compound, symmetry, system, functional, remark, DOS near E_F (about ±0.4 eV) [states/eV per atom]
Yb8AlPt7Bi8, P-4m2, far configuration, r2SCAN meta-GGA, doubtful: two programs disagree under PBEsol, 5.391